Calculated properties

r2SCAN+U predicts that Cu2AlCrO4 (P-3m1, #164) has a Vzz at the Cu nucleus of -7.72 ×10²¹ V/m², an asymmetry parameter of the electric field gradient at Cu of 0.00, a magnitude of the Cu quadrupole coupling constant of 41.0 MHz, a highest NQR transition frequency for Cu of 20.5 MHz, a Vzz at the Al nucleus of 1.21 ×10²¹ V/m² and an asymmetry parameter of the electric field gradient at Al of 0.05.
r2SCAN+rVV10 predicts that C11H12F3NO2 (P2_1, #4) has a Vzz at the N nucleus of -6.20 ×10²¹ V/m², an asymmetry parameter of the electric field gradient at N of 0.42, a magnitude of the N quadrupole coupling constant of 3.06 MHz and a highest NQR transition frequency for N of 2.62 MHz.
r2SCAN+rVV10 gives Zn(NH3)2Se4 (P2_1, #4) a Vzz at the Zn nucleus of 1.73 ×10²¹ V/m², an asymmetry parameter of the electric field gradient at Zn of 0.48, a magnitude of the Zn quadrupole coupling constant of 5.12 MHz and a highest NQR transition frequency for Zn of 1.47 MHz.
r2SCAN meta-GGA predicts that CaCuO(AsO4) (P212121) has a Vzz at the Ca nucleus of -2.53 ×10²¹ V/m², an asymmetry parameter of the electric field gradient at Ca of 0.49, a magnitude of the Ca quadrupole coupling constant of 2.50 MHz, a highest NQR transition frequency for Ca of 0.522 MHz, a Vzz at the Cu nucleus of -18.9 ×10²¹ V/m² and an asymmetry parameter of the electric field gradient at Cu of 0.22.
r2SCAN meta-GGA gives Sc4AlN2S (P-6m2, #187) a Vzz at the Al nucleus of -5.50 ×10²¹ V/m², an asymmetry parameter of the electric field gradient at Al of 0.00, a magnitude of the Al quadrupole coupling constant of 19.5 MHz, a highest NQR transition frequency for Al of 5.85 MHz, a Vzz at the N nucleus of 0.23 ×10²¹ V/m² and an asymmetry parameter of the electric field gradient at N of 0.00.
r2SCAN meta-GGA predicts that YMo2Ga2 (I4/mmm, #139) has a Vzz at the Ga nucleus of -1.93 ×10²¹ V/m², an asymmetry parameter of the electric field gradient at Ga of 0.00, a magnitude of the Ga quadrupole coupling constant of 8.00 MHz and a highest NQR transition frequency for Ga of 4.00 MHz.
r2SCAN meta-GGA predicts that NaH2AsO4·H2O (P2_12_12_1, #19) has a Vzz at the Na nucleus of 1.00 ×10²¹ V/m², an asymmetry parameter of the electric field gradient at Na of 0.32, a magnitude of the Na quadrupole coupling constant of 2.51 MHz, a highest NQR transition frequency for Na of 1.27 MHz, a Vzz at the As nucleus of -10.1 ×10²¹ V/m² and an asymmetry parameter of the electric field gradient at As of 0.76.
r2SCAN meta-GGA gives ScCu2 (I4/mmm) a Vzz at the Sc nucleus of 0.50 ×10²¹ V/m², an asymmetry parameter of the electric field gradient at Sc of 0.00, a magnitude of the Sc quadrupole coupling constant of 2.65 MHz, a highest NQR transition frequency for Sc of 0.567 MHz, a Vzz at the Cu nucleus of -1.07 ×10²¹ V/m² and an asymmetry parameter of the electric field gradient at Cu of 0.00.
r2SCAN meta-GGA gives ScInO (R-3m, #166) a Vzz at the Sc nucleus of 2.68 ×10²¹ V/m², an asymmetry parameter of the electric field gradient at Sc of 0.00, a magnitude of the Sc quadrupole coupling constant of 14.3 MHz, a highest NQR transition frequency for Sc of 3.06 MHz, a Vzz at the In nucleus of -16.6 ×10²¹ V/m² and an asymmetry parameter of the electric field gradient at In of 0.00.
r2SCAN meta-GGA predicts that WPt (Pmma, #51) has a Vzz at the W nucleus of -14.1 ×10²¹ V/m² and an asymmetry parameter of the electric field gradient at W of 0.03.
r2SCAN meta-GGA gives Rb4K2Be2O5 (C2/m) a Vzz at the K nucleus of 1.78 ×10²¹ V/m², an asymmetry parameter of the electric field gradient at K of 0.67, a magnitude of the K quadrupole coupling constant of 2.59 MHz, a highest NQR transition frequency for K of 1.39 MHz, a Vzz at the Be nucleus of 1.20 ×10²¹ V/m² and an asymmetry parameter of the electric field gradient at Be of 0.22.
r2SCAN+rVV10 predicts that CaSnSb (P4/nmm, #129) has a Vzz at the Ca nucleus of 3.47 ×10²¹ V/m², an asymmetry parameter of the electric field gradient at Ca of 0.00, a magnitude of the Ca quadrupole coupling constant of 3.42 MHz, a highest NQR transition frequency for Ca of 0.733 MHz, a Vzz at the Sn nucleus of -13.6 ×10²¹ V/m² and an asymmetry parameter of the electric field gradient at Sn of 0.00.
r2SCAN+rVV10 predicts that C18H26F12HgN2P2S2 (P-1, #2) has a Vzz at the S nucleus of -20.9 ×10²¹ V/m², an asymmetry parameter of the electric field gradient at S of 0.67, a magnitude of the S quadrupole coupling constant of 35.1 MHz and a highest NQR transition frequency for S of 18.8 MHz.
r2SCAN meta-GGA gives SrNiZnGa (R3m, #160) a Vzz at the Ga nucleus of 11.5 ×10²¹ V/m², an asymmetry parameter of the electric field gradient at Ga of 0.00, a magnitude of the Ga quadrupole coupling constant of 47.5 MHz and a highest NQR transition frequency for Ga of 23.7 MHz.
r2SCAN meta-GGA predicts that BaNbO(IO3)5 (Cc, #9) has a Vzz at the Ba nucleus of -8.70 ×10²¹ V/m², an asymmetry parameter of the electric field gradient at Ba of 0.99, a magnitude of the Ba quadrupole coupling constant of 49.7 MHz, a highest NQR transition frequency for Ba of 28.6 MHz, a Vzz at the Nb nucleus of -1.30 ×10²¹ V/m² and an asymmetry parameter of the electric field gradient at Nb of 0.83.
r2SCAN meta-GGA gives MnPd5In4 (P4/mmm, #123) a Vzz at the Mn nucleus of 1.81 ×10²¹ V/m², an asymmetry parameter of the electric field gradient at Mn of 0.00, a magnitude of the Mn quadrupole coupling constant of 14.4 MHz and a highest NQR transition frequency for Mn of 4.33 MHz.
r2SCAN meta-GGA gives CsSmMo2O8 (P-3m1, #164) a Vzz at the Cs nucleus of -4.70 ×10²¹ V/m², an asymmetry parameter of the electric field gradient at Cs of 0.00, a magnitude of the Cs quadrupole coupling constant of 0.390 MHz, a highest NQR transition frequency for Cs of 0.083 MHz, a Vzz at the Mo nucleus of 1.30 ×10²¹ V/m² and an asymmetry parameter of the electric field gradient at Mo of 0.00.
r2SCAN+U gives KMn(SO4)2 (C2/m, #12) a Vzz at the K nucleus of -1.42 ×10²¹ V/m², an asymmetry parameter of the electric field gradient at K of 0.00, a magnitude of the K quadrupole coupling constant of 2.06 MHz, a highest NQR transition frequency for K of 1.03 MHz, a Vzz at the Mn nucleus of -5.98 ×10²¹ V/m² and an asymmetry parameter of the electric field gradient at Mn of 0.13.
r2SCAN meta-GGA gives Ag(AsF6)F (Pnma, #62) a Vzz at the Ag nucleus of 18.3 ×10²¹ V/m², an asymmetry parameter of the electric field gradient at Ag of 0.18, a Vzz at the As nucleus of -3.10 ×10²¹ V/m², an asymmetry parameter of the electric field gradient at As of 0.10, a magnitude of the As quadrupole coupling constant of 23.3 MHz and a highest NQR transition frequency for As of 11.7 MHz.
r2SCAN+rVV10 gives CsRb2InSb2 (Ibam, #72) a Vzz at the Cs nucleus of -13.7 ×10²¹ V/m², an asymmetry parameter of the electric field gradient at Cs of 0.14, a magnitude of the Cs quadrupole coupling constant of 1.14 MHz, a highest NQR transition frequency for Cs of 0.243 MHz, a Vzz at the Rb nucleus of -5.49 ×10²¹ V/m² and an asymmetry parameter of the electric field gradient at Rb of 0.56.
r2SCAN meta-GGA predicts that ZrTiPd (I4mm, #107) has a Vzz at the Zr nucleus of 0.35 ×10²¹ V/m², an asymmetry parameter of the electric field gradient at Zr of 0.00, a magnitude of the Zr quadrupole coupling constant of 1.48 MHz, a highest NQR transition frequency for Zr of 0.444 MHz, a Vzz at the Ti nucleus of 1.49 ×10²¹ V/m² and an asymmetry parameter of the electric field gradient at Ti of 0.00.
r2SCAN+U gives TlFeF6 (P-31c, #163) a Vzz at the Tl nucleus of -3.84 ×10²¹ V/m², an asymmetry parameter of the electric field gradient at Tl of 0.01, a Vzz at the Fe nucleus of -1.13 ×10²¹ V/m², an asymmetry parameter of the electric field gradient at Fe of 0.01, a Vzz at the F nucleus of 12.6 ×10²¹ V/m² and an asymmetry parameter of the electric field gradient at F of 0.29.
r2SCAN+rVV10 predicts that Ag3SbTe4 (Pmn21) has a Vzz at the Sb nucleus of 1.10 ×10²¹ V/m², an asymmetry parameter of the electric field gradient at Sb of 0.59, a magnitude of the Sb quadrupole coupling constant of 14.4 MHz and a highest NQR transition frequency for Sb of 4.07 MHz.
r2SCAN meta-GGA gives La2MnAl3 (P6_3/mmc, #194) a Vzz at the La nucleus of 14.7 ×10²¹ V/m², an asymmetry parameter of the electric field gradient at La of 0.09, a magnitude of the La quadrupole coupling constant of 73.3 MHz, a highest NQR transition frequency for La of 15.7 MHz, a Vzz at the Mn nucleus of -0.79 ×10²¹ V/m² and an asymmetry parameter of the electric field gradient at Mn of 0.32.
r2SCAN meta-GGA predicts that ZrCu2 (P6/mmm, #191) has a Vzz at the Zr nucleus of 6.48 ×10²¹ V/m², an asymmetry parameter of the electric field gradient at Zr of 0.00, a magnitude of the Zr quadrupole coupling constant of 27.6 MHz, a highest NQR transition frequency for Zr of 8.27 MHz, a Vzz at the Cu nucleus of 5.86 ×10²¹ V/m² and an asymmetry parameter of the electric field gradient at Cu of 0.00.
r2SCAN+rVV10 gives CaLaCuTeSe2 (Cmcm) a Vzz at the Te nucleus of -13.6 ×10²¹ V/m², an asymmetry parameter of the electric field gradient at Te of 0.24, a Vzz at the Se nucleus of 10.3 ×10²¹ V/m² and an asymmetry parameter of the electric field gradient at Se of 0.12.
r2SCAN+rVV10 gives TlHfPS5 (P-1, #2) a Vzz at the Tl nucleus of -7.31 ×10²¹ V/m², an asymmetry parameter of the electric field gradient at Tl of 0.15, a Vzz at the Hf nucleus of 6.69 ×10²¹ V/m², an asymmetry parameter of the electric field gradient at Hf of 0.72, a magnitude of the Hf quadrupole coupling constant of 545 MHz and a highest NQR transition frequency for Hf of 110 MHz.
r2SCAN meta-GGA predicts that TmScO2Se (P2_1/m, #11) has a Vzz at the Sc nucleus of 3.95 ×10²¹ V/m², an asymmetry parameter of the electric field gradient at Sc of 0.56, a magnitude of the Sc quadrupole coupling constant of 21.0 MHz, a highest NQR transition frequency for Sc of 4.35 MHz, a Vzz at the Se nucleus of 4.27 ×10²¹ V/m² and an asymmetry parameter of the electric field gradient at Se of 0.71.
r2SCAN meta-GGA predicts that Pd3Au2In2 (C2/m, #12) has a Vzz at the In nucleus of 4.76 ×10²¹ V/m², an asymmetry parameter of the electric field gradient at In of 0.18, a magnitude of the In quadrupole coupling constant of 88.9 MHz and a highest NQR transition frequency for In of 14.8 MHz.
r2SCAN meta-GGA predicts that Zr10Sn3Bi3 (P-62m) has a Vzz at the Sn nucleus of 11.2 ×10²¹ V/m², an asymmetry parameter of the electric field gradient at Sn of 0.81, a Vzz at the Bi nucleus of -23.7 ×10²¹ V/m², an asymmetry parameter of the electric field gradient at Bi of 0.70, a magnitude of the Bi quadrupole coupling constant of 242 MHz and a highest NQR transition frequency for Bi of 38.7 MHz.
r2SCAN meta-GGA gives SrRh6SiSb3 (P-6m2, #187) a Vzz at the Sr nucleus of -1.56 ×10²¹ V/m², an asymmetry parameter of the electric field gradient at Sr of 0.00, a magnitude of the Sr quadrupole coupling constant of 11.5 MHz, a highest NQR transition frequency for Sr of 1.92 MHz, a Vzz at the Si nucleus of -0.25 ×10²¹ V/m² and an asymmetry parameter of the electric field gradient at Si of 0.00.
r2SCAN meta-GGA predicts that Cu3Al2 (R-3m, #166) has a Vzz at the Al nucleus of 0.23 ×10²¹ V/m², an asymmetry parameter of the electric field gradient at Al of 0.02, a magnitude of the Al quadrupole coupling constant of 0.810 MHz and a highest NQR transition frequency for Al of 0.243 MHz.